Calculated properties

We ran PBEsol on cubic YAu2Tl [Fm-3m, No. 225] (at 0.5 GPa) and found that its lowest optical-branch frequency at the BZ center (negative for an imaginary mode) is 71.03 cm-1.

When cubic ordered AlSb0.75P0.25 [P-43m, No. 215] is calculated with PBEsol, the volume per atom is 26.8 Å^3/atom.

When a freestanding sheet of ordered In0.5Ga0.5Se (+1.5% biaxial strain in its plane) is calculated with MACE-MPA-0 (machine-learned potential), the lowest optical-branch frequency at the BZ center (negative for an imaginary mode) is 48.93 cm-1.

When trigonal Al3As2Sb [P3m1, No. 156] is calculated with LDA, the theoretical minimum direct energy gap is 0.542 eV.

We ran HSE06 on cubic Rb3PBr6 [Fm-3m, No. 225] (at 1 GPa) and found that its theoretical band gap is 3.22 eV.

When monoclinic PdCo5Al6 [C2/m, No. 12] is calculated with PBEsol, the density of states within about 0.4 eV of the Fermi energy is 0.515 states/eV per atom, the spin polarization ratio near the Fermi energy is 14.91 % and the largest on-site spin moment is 0.253 μB.

When monoclinic ordered Sc0.8In0.2N [C2/m, No. 12] (+1.6% uniaxial strain along [001]) is calculated with PBE, the theoretical band gap is 0.70 eV.

When orthorhombic NbW6 [Fmmm, No. 69] (-1% uniaxial strain along [001]) is calculated with PBE, the density of states within about 0.2 eV of the Fermi energy is 0.404 states/eV per atom, the ΔE vs. the undeformed cell is 1.835 meV per atom and the longitudinal stress in uniaxial tension (+) or compression (−) is -3.500 GPa.

We ran PBEsol on Heusler FeCo2In (-1% uniaxial strain along [111]) and found that its average Fermi velocity is 5.665 10⁵ m/s, its largest on-site spin moment is 2.789 μB, its ΔE vs. the undeformed cell is 1.085 meV per atom and its longitudinal stress in uniaxial tension (+) or compression (−) is -2.687 GPa.

We ran PBEsol on alpha-quartz silicon(IV) oxide [P3121, No. 152] (+2% uniaxial strain along [0001], other dimensions held) and found that its mean nearest-neighbour distance is 1.622 Å, its min. Si–1NN distance is 1.622 Å and its maximum first-shell Si–neighbour separation r_max is 1.625 Å.

We ran LDA on hexagonal Na2Nb3S6Te [P-62m, No. 189] and found that its theoretical band gap is 0.00 eV.

When Sc2TaSbN4 [P-6m2] is calculated with WC, the density of states within about 0.2 eV of the Fermi energy is 0.214 states/eV per atom.